{"compound": "rearranged form of hydroxylated tetragonal SrTiO3(001), SrO-ended, with OH that bridge two Sr and lattice OH, after replacing 1.7 OH per nm² by Br", "system": "reaction OH(surface) + 1/2 Br2(g) → Br(surface) + 1/2 O2(g) + 1/2 H2(g), 1.21 nm² cell", "method": "HSE06//r2SCAN+rVV10", "remark": "not checked against measurements", "mean reaction energy (from zero up to this coverage) [eV]": 0.85}
{"compound": "rearranged form of bare monoclinic ZrO2(001), after adsorbing 8.4 HCl per nm²", "system": "reaction HCl(g) → HCl(surface, split or whole), 1.07 nm² cell", "method": "RPBE//r2SCAN+rVV10", "remark": "not checked against measurements; a rebuilt layer, which a real surface needn't reach", "mean reaction energy (from zero up to this coverage) [eV]": -0.65, "mean reaction energy (from 5.6 per nm² up to this coverage) [eV]": -0.45}
{"compound": "previously adsorbate-free (110) face of rutile-structure SnO2 loaded with 1.6 HF per square nanometer", "system": "reaction HF(g) → HF(surface, split or whole), 1.29 nm² surface cell", "method": "rev-vdW-DF2//r2SCAN+rVV10", "remark": "not checked against measurements; sensitive to the slab's thickness", "mean reaction energy (from zero up to this coverage) [eV]": -1.95, "mean reaction energy (from 0.8 per nm² up to this coverage) [eV]": -1.97}
{"compound": "H-passivated Ge(110), one H per top Ge, with 0.7 nm⁻² O added by adsorption", "system": "reaction H2O(g) → O(surface) + H2(g), 1.36 nm² surface cell", "method": "r2SCAN+rVV10", "remark": "this method missed its lab check on metals", "mean reaction energy (from zero up to this coverage) [eV]": -0.06}
{"compound": "β-Si3N4(10-10) with 4.5 NH2 per nm² and 4.5 NH per nm², after exchanging 4.5 NH2 per nm² for F", "system": "reaction NH2(surface) + 1/2 F2(g) → F(surface) + 1/2 N2(g) + H2(g), 1.32 nm² surface cell", "method": "rev-vdW-DF2//r2SCAN+rVV10", "remark": "not checked against measurements", "mean reaction energy (from zero up to this coverage) [eV]": -2.82}
{"compound": "diamond(111), with one H on each top C atom, after adsorbing 9.1 O per nm²", "system": "reaction H2O(g) → O(surface) + H2(g), 0.88 nm² cell", "method": "RPBE//r2SCAN+rVV10", "remark": "r2SCAN+rVV10 missed its lab check on metals", "mean reaction energy (from zero up to this coverage) [eV]": 1.02}
{"compound": "initially bare Si0.5Ge0.5(100), with buckled dimers (p(2×2)), after adsorbing 4.9 H per nm²", "system": "reaction H(g) → H(surface), 1.23 nm² cell", "method": "r2SCAN+rVV10", "remark": "this method missed its lab check on metals; one random arrangement of the alloy", "mean reaction energy (from zero up to this coverage) [eV]": -3.17}
{"compound": "Pd(111) slab, initially bare, with Cl surface coverage of 15.3 atoms per square nanometre", "system": "reaction Cl(g) → Cl(surface), 0.79 nm² surface cell", "method": "RPBE//r2SCAN+rVV10", "remark": "r2SCAN+rVV10 missed its lab check; a rebuilt layer, which a real surface needn't reach; its electronic state is in doubt; r2SCAN+rVV10's magnetism here may be an artefact", "mean reaction energy (from zero up to this coverage) [eV]": -1.95}
{"compound": "W(100) slab, initially bare, with F surface coverage of 1.3 atoms per square nanometre", "system": "reaction 1/2 F2(g) → F(surface), 0.80 nm² surface cell", "method": "r2SCAN+rVV10", "remark": "this method missed its lab check; r2SCAN+rVV10's magnetism here may be an artefact", "mean reaction energy (from zero up to this coverage) [eV]": -4.71}